Simulation summary

| Crystal | Symmetry | Case | Method | Remark | Formation enthalpy [eV per atom] |
|---|---|---|---|---|---|
| ordered Sn₀.₅Ge₀.₅As | I4̄2d | - | PBEsol | - | 0.14 |
| Li₅PSe | P4/mmm | - | LDA | - | -0.94 |
| MnAl₂Pb | P6₃/mmc | - | r²SCAN | doubtful | 0.25 |
| SnSc₂Se₂Te₂ | P1 | - | r²SCAN | - | -1.15 |
| Lu₅N₃O₃ | Pmm2 | - | r²SCAN | doubtful | -2.50 |
| CdCr₂VO₆ | R3 | R3 order with 12% unlike pairs | SOGGA11 | doubtful: it includes the strain energy of another functional's geometry | -1.46 |
| Pd₄AuCuSn₂ | Pmmm | - | LDA | doubtful: it includes the strain energy of another functional's geometry | -0.36 |
| Sc₆Al₂O | Fm3̄m | - | LDA | - | -1.04 |
| Cd₅Hg₂Te₇ | R3m | - | PBEsol | - | -0.30 |
| KNa₂Ag₃O₆ | C2/m | - | PBEsol | - | -0.71 |
| Mo₂IrCu₂Pt₃ | Pmm2 | - | HSE06 | - | -0.12 |
| GaBiSe₂ | C2/c | - | MACE-MPA-0 (machine-learned potential) | - | -0.33 |
| nickel chlorostannate (NiSnCl₆) | R3̄ | - | SevenNet-0 (machine-learned potential) | - | -0.78 |
| Sc₂Zr₃Co₂ | C2/m | - | r²SCAN | - | -0.16 |
| Y₂BiN₂ | I4/mmm | - | r²SCAN | - | -0.93 |
| CrAg₇ | I4/mmm | - | PBEsol | not the ground state | 0.17 |